First-principles data

* (0001)-oriented hexagonal La$_{2}$O$_{3}$ with a hydroxylated surface carrying 10.0 OH sites per nm², surface O atom (bonded to H and 2 La; accepting an H bond from O; level with the adsorbate-free surface's top heavy atom) beside the adsorbed product of the step O-H* + O-AlEt2* → (O)2AlEt* + C2H6 (earlier: AlEt3 monomer binds at O-H and loses Et as C2H6), adsorption density 0.83 nm⁻²: r2SCAN+rVV10 (remark: one of several forms of this termination; the surface is metastable, as it has a lower form; the product may have lower forms) d(O–H) 0.96 angstrom, minimum O–La bond length 2.56 angstrom, maximum O–La bond length 2.58 angstrom, d(H···A) of the H-bond accepted from O 1.97 angstrom
* hydroxylated w-ZnO(0001) with a bridging OH coverage of 5.6 nm⁻², surface O atom (bonded to H and 3 Zn; 0.1 Å above the adsorbate-free surface's top heavy atom) beside intact adsorbed iPrOH, adsorption density 0.92 nm⁻²: r2SCAN+rVV10 (remark: the slab has an unscreened polarization field; at best metastable, as a reacted form is lower; a bond of the surface opens) d(O–H) 0.96 angstrom, minimum O–Zn bond length 2.12 angstrom, maximum O–Zn bond length 2.18 angstrom